DFT results

- hexagonal close-packed zinc: PBEsol electronic DOS in a window of about ±0.2 eV centered on the Fermi energy 0.198 states/eV per atom, mean Fermi speed 13.75 10⁵ m/s
- ordered Hf0.5Ti0.5O2 in P21, (100)-oriented surface, 14.6 Å slab: AM05 VBM depth below vacuum 7.14 eV